## amorphous oxide of Ga and Zn in the atomic ratio 5:1, O atom (bonded to 2 Ga and 1 Zn; 2.08 Å from the defect) at interstitial H (charge +1; as a hydroxyl; nearest metals Ga at 2.5 Å, Ga at 2.5 Å, Zn at 2.6 Å, Zn at 2.9 Å and Ga at 3.1 Å)
r2SCAN meta-GGA results
remark: such values missed their lab check; a learned potential made the glass
quadrupole coupling C_Q of ¹⁷O: 5.19 MHz
field-gradient asymmetry η: 0.36

## a-InGaZnO₄ (low density, 4.75 g/cc), O atom (bonded to 1 In and 2 Zn at 1.92 to 2.05 Å), quenched structure 4, no defects
HSE06 on r2SCAN geometries results
remark: such values missed their lab check; a learned potential made the glass
quadrupole coupling C_Q of ¹⁷O: 3.36 MHz

## amorphous oxide of In and Zn in the atomic ratio 1:2, O atom (bonded to 1 In and 2 Zn; to 2 In and 2 Zn without the defect; 3.87 Å from the defect) at interstitial H (charge +1; as a hydroxyl; nearest metals Zn at 2.4 Å, Zn at 2.6 Å, Zn at 2.6 Å, In at 2.7 Å and In at 2.8 Å)
HSE06 on r2SCAN geometries results
remark: such values missed their lab check; a learned potential made the glass
quadrupole coupling C_Q of ¹⁷O: 2.34 MHz

## amorphous oxide of In and Zn in the atomic ratio 2:1, O atom (bonded to 4 In; 3.76 Å from the defect) at interstitial H (charge -1; as H on metal; nearest metals Zn at 1.6 Å, Zn at 1.7 Å, In at 3.0 Å, Zn at 3.3 Å and In at 3.4 Å)
LAK on r2SCAN geometries results
remark: such values missed their lab check; a learned potential made the glass; usually not the lowest form at this charge
quadrupole coupling C_Q of ¹⁷O: -1.26 MHz

## amorphous indium gallium zinc oxide with an atomic ratio of In:Ga:Zn = 2:1:1, O atom (bonded to 1 In and 2 Ga at 1.85 to 2.24 Å), quenched structure 2, no defects
HSE06 on r2SCAN geometries results
remark: such values missed their lab check; a learned potential made the glass
quadrupole coupling C_Q of ¹⁷O: 4.82 MHz

## amorphous indium gallium zinc oxide with an atomic ratio of In:Ga:Zn = 3:1:1, O atom (bonded to 1 In and 2 Zn; 3.42 Å from the defect) at interstitial H (charge -1; as H on metal; nearest metals Zn at 1.7 Å, In at 1.9 Å, Zn at 2.5 Å, Ga at 3.0 Å and In at 3.1 Å)
HSE06 on r2SCAN geometries results
remark: such values missed their lab check; a learned potential made the glass; usually not the lowest form at this charge
quadrupole coupling C_Q of ¹⁷O: 3.18 MHz

## amorphous indium gallium zinc oxide with an atomic ratio of In:Ga:Zn = 4:2:3, O atom (bonded to 3 In and 1 Ga; 2.73 Å from the defect) at an O vacancy (charge +2; the missing O was bonded to 2 In and 2 Zn; nearest metals In at 2.2 Å, Zn at 2.3 Å, Zn at 2.4 Å, In at 2.5 Å and In at 3.4 Å)
HSE06 on r2SCAN geometries results
remark: such values missed their lab check; a learned potential made the glass
quadrupole coupling C_Q of ¹⁷O: -3.33 MHz

## amorphous indium gallium zinc oxide with an atomic ratio of In:Ga:Zn = 1:3:6, O atom (bonded to 1 Ga and 3 Zn; 3.51 Å from the defect) at interstitial H (charge -1; as a hydroxyl; nearest metals Zn at 2.4 Å, Zn at 2.4 Å, Zn at 2.6 Å, Ga at 2.7 Å and Ga at 2.8 Å)
HSE06 on r2SCAN geometries results
remark: such values missed their lab check; a learned potential made the glass; metals trap two of the electrons, and in HSE06 such forms are almost never as stable as charge +1; includes a lasting rearrangement of the glass
quadrupole coupling C_Q of ¹⁷O: 2.81 MHz

## amorphous oxide of In and Ga in the atomic ratio 3:1, O atom (bonded to 4 In at 2.12 to 2.25 Å), quenched structure 1, no defects
HSE06 on r2SCAN geometries results
remark: such values missed their lab check; a learned potential made the glass
quadrupole coupling C_Q of ¹⁷O: 1.61 MHz

## amorphous In-Ga-Zn oxide (In:Ga:Zn = 2:2:1), O atom (bonded to 2 In and 1 Ga at 1.85 to 2.19 Å), defect-free, quenched sample 2
r2SCAN meta-GGA results
remark: such values missed their lab check; a learned potential made the glass
quadrupole coupling C_Q of ¹⁷O: 3.14 MHz
field-gradient asymmetry η: 0.63

## amorphous oxide of In and Ga in the atomic ratio 1:2, O atom (bonded to 1 In and 2 Ga; 3.69 Å from the defect) at an O vacancy holding one H (charge -1; as H on metal; the missing O was bonded to 2 In and 1 Ga; nearest metals Ga at 1.5 Å, In at 2.0 Å, In at 2.4 Å, Ga at 3.0 Å and Ga at 3.4 Å)
LAK on r2SCAN geometries results
remark: such values missed their lab check; a learned potential made the glass; metals trap two of the electrons, and in HSE06 such forms are almost never as stable as charge +1
quadrupole coupling C_Q of ¹⁷O: 4.41 MHz

## amorphous oxide of Ga and Zn in the atomic ratio 2:1, O atom (bonded to 3 Ga; 3.77 Å from the defect) at interstitial H (charge -1; as a hydroxyl; nearest metals Ga at 2.5 Å, Ga at 2.5 Å, Zn at 2.6 Å, Zn at 2.7 Å and Ga at 3.1 Å)
LAK on r2SCAN geometries results
remark: such values missed their lab check; a learned potential made the glass; metals trap two of the electrons, and in HSE06 such forms are almost never as stable as charge +1; includes a lasting rearrangement of the glass
quadrupole coupling C_Q of ¹⁷O: 6.34 MHz